{"formula": "amorphous Na2Si2O5", "case": "one N2 molecule, at one cell's lowest site, centred 2.92 Å from the nearest atom of the undisturbed glass, closest contact N to Na 2.46 Å", "xc": "r2SCAN+rVV10", "remark": "not checked against measurements; a learned potential made the glass; bonds of the glass change", "incorporation energy relative to the isolated gas species (negative if bound) [eV]": -0.33, "zero-point energy correction to the solution energy [eV]": 0.04}
{"formula": "Si (silicon)", "case": "nearest-neighbor Zn(Si)–Cᵢ pair, net spin 1 μB at charge +1 and 0 μB at charge 0", "xc": "DFT-r2SCAN", "remark": "it has rearranged away from the named sites; the same atoms are lower as another defect; such values missed their lab check", "ΔE_rel at q = +1, initial geometry q = 0 [eV]": 0.22, "dimensionless Huang–Rhys coupling constant S for the defect relaxing in charge state +1 from its charge 0 geometry": 20, "effective phonon energy ħΩ in charge state +1, along the +1/0 configuration coordinate [meV]": 11, "ΔE_rel at q = 0, initial geometry q = +1 [eV]": 0.25, "dimensionless Huang–Rhys coupling constant S for the defect relaxing in charge state 0 from its charge +1 geometry": 22, "effective phonon energy ħΩ in charge state 0, along the +1/0 configuration coordinate [meV]": 11}
{"formula": "reaction Ru(C2H5)Cp(CO)2* → RuCp(CO)2* + C2H5* on Ru(0001) precovered with 7.5 CO per nm²", "case": "1.59 nm² cell", "xc": "r2SCAN+rVV10//rev-vdW-DF2", "remark": "the same calculation in rev-vdW-DF2 missed its lab check on clean surfaces' barriers", "forward activation barrier from the adsorbed reactant [eV]": 0.44, "transition-state energy relative to the gas-phase reactant [eV]": -2.49, "transition-state energy relative to that on the clean surface, both referenced to the gas phase [eV]": 0.42}
{"formula": "metal-ferroelectric-metal stack of (001)-oriented Pca2_1 Hf₀.₅Zr₀.₅O₂ and Si-terminated CoSi₂(001) at zero bias", "case": "8 cation planes thick, ordered alloy, fluorite-type CoSi2 strained to fit the film, abrupt single-domain model, polarization counted from cubic fluorite, with 1/2 O removed and 1/2 F added for each outermost cation at its top interface, polarized toward the top interface, planes counted from the interface that the polarization points away from", "xc": "r2SCAN+rVV10", "remark": "not checked against measurements; the electrode is strained by up to 5.1%", "mean net Bader charge on the cations of cation layer 7 [e]": 2.67, "mean net Bader charge on the cations of cation layer 8 [e]": 2.31}
{"formula": "clean HfN(100) surface after uptake of 19.6 F atoms/nm²", "case": "0.81 nm² cell", "xc": "r2SCAN+rVV10", "remark": "a rebuilt layer, which a real surface needn't reach; the slab may be too thin", "φ [eV]": 7.14, "work function change relative to the unmodified surface [eV]": 4.69}
{"formula": "ZrO₂ (polar orthorhombic, No. 29) doped with Ba and Mo on 3.12% and 3.12% of the cation sites respectively", "case": "stress-free, one quasi-random Zr30BaMoO64 cell, uniform polarization reversal with the polar and spacer layers swapping roles", "xc": "DFT-PBEsol", "remark": "the same calculation in r2SCAN+rVV10 missed its lab check; real films switch at far lower fields", "intrinsic coercive field from the maximum slope of the switching path, forward [MV/cm]": 6.8, "intrinsic switching field from the maximum slope of the energy path, backward [MV/cm]": 7.2}
{"formula": "A-type lanthana", "case": "C(O) center, net spin 0 μB at charge +6 and 1 μB at charge +5, in a metastable form at charge +5", "xc": "HISS", "remark": "it has rearranged away from the named sites; one charge is never the lowest (negative U); an unsure charge correction; this method missed its lab check", "(6+/5+) transition level above the valence band [eV]": 3.62, "(6+/5+) transition level below the conduction band [eV]": 2.27}
{"formula": "SiCl₄ on Si-terminated C54 TiSi₂(111) with preadsorbed C₆H₆ (1.7 nm⁻²)", "case": "1.82 nm² cell", "xc": "optB88-vdW//rev-vdW-DF2", "remark": "the same calculation in rev-vdW-DF2 missed its lab check on clean surfaces; the clean surface's cell may differ in width", "adsorption energy difference from the bare surface (positive if weaker) [eV]": -0.20}
{"formula": "hafnon (hafnium silicate)", "case": "Rh(Si) center", "xc": "DD-RSH-CAM", "nearest-neighbor Rh-O distance (charge state -1) [Å]": 1.87, "off-center displacement of Rh (charge state -1) [Å]": 0.29, "nearest-neighbor Rh-O distance (charge state -2) [Å]": 1.91, "off-center displacement of Rh (charge state -2) [Å]": 0.57, "nearest-neighbor Rh-O distance (charge state -3) [Å]": 1.98, "off-center displacement of Rh (charge state -3) [Å]": 0.74}
{"formula": "WC (tungsten carbide)", "sg": "#187", "case": "V_C–S complex, S next to 6 W and 8 C", "xc": "DFT-r2SCAN", "remark": "rough, from a coarse k-mesh", "relaxation volume ΔV_rel [Å³]": 7.4}
{"formula": "decomposition of adsorbed Si(CH₃)₃(OC(CH₃)(CHC(CH₃)(O))) to adsorbed Si(CH₃)₂(OC(CH₃)(CHC(CH₃)(O))) and adsorbed CH₃ on Pt(111)", "xc": "RPBE//rev-vdW-DF2", "remark": "not checked against measurements", "reaction energy with each species adsorbed separately [eV]": -0.70}
{"formula": "low-cristobalite SiO₂(101) (single-silanol coverage: 4.9 nm⁻²)", "case": "band of the O-H stretch of weakly hydrogen-bonded OH bonded to Mg and Si (one mode per cell) at the reacting site after the step Mg-O-H* + HfCl4 → Mg-O-HfCl3* + HCl (earlier: MgCp2 binds at O-H and loses Cp as CpH, then H2O replaces the grafted group's Cp with OH, releasing CpH), 1.6 nm² cell", "xc": "DFT-PBEsol", "remark": "not checked against measurements; the product may have lower forms; rough, from few k-points", "infrared intensity per cell, sum of the two in-plane polarizations [km/mol]": 250}
{"formula": "AlN", "sg": "P63mc", "case": "recoiling Al atom, wurtzite structure, bonded to 4 N, 192-atom cell at 0 K, kicked along [-0.73 1 -0.27 -0.28], 43° from pointing at a bonded neighbour, on a line that passes 1.0 Å from the N atom 3.5 Å ahead", "xc": "r2SCAN molecular dynamics", "greatest distance of the primary recoil atom from its original site for an initial kinetic energy of 88.7 eV [Å]": 4.08}
{"formula": "HfZrO4", "sg": "Pc", "case": "N on O's site, on the O site with 1 Hf + 2 Zr neighbours at a mean 2.11 Å, net spin 0 μB at charge +3 and 1 μB at charge +2, in a metastable form at charge +2", "xc": "DFT-HSE06", "remark": "it has rearranged away from the named sites; a lower electronic state was found; such values missed their lab check", "ΔE_rel at q = +3, initial geometry q = +2 [eV]": 2.37, "ΔE_rel at q = +2, initial geometry q = +3 [eV]": 3.52}
{"formula": "Rh (rhodium metal)", "sg": "#225", "case": "[11̄2]-oriented step edge on the (110) face, unreconstructed, one layer high, from the vicinal (11 9 -1) surface with terraces 10.9 Å wide", "xc": "LDA on rescaled PBEsol geometries", "remark": "rough, as it depends on the slab's thickness; such dipoles came out smaller than the few measured ones", "step dipole moment per repeat unit (positive when it reduces the work function) [D]": -0.006}
{"formula": "Ti₂N (dititanium nitride)", "sg": "#136", "case": "vacancy-mediated migration of cadmium, on Ti's site, paired with a vacancy of Ti", "xc": "PBEsol on r2SCAN geometries", "remark": "the same calculation in r2SCAN missed its lab check", "activation energy for diffusion with a frozen-in vacancy concentration [eV]": 1.40}